Simulation summary

Compound, Symmetry, Case, Method, Distance r(Se–In) to the 3rd nearest of the In atoms adjacent to Se or to its site before relaxation [Å], Radial force constant for the 3rd shortest Se–In contact (counting In atoms neighbouring Se or its unrelaxed site) [eV/Å²], Se–In distance (4th nearest In among the neighbors of Se and of its original site) [Å], Se–In stretching force constant for the 4th nearest In among the neighbors of Se and of its initial site [eV/Å²]
bixbyite In2O3, Ia-3, "Se on O's site, charge +4, Se relaxed off the site, like an interstitial beside a vacancy", DFT (r2SCAN), 3.45, 1.0, 3.77, 0.7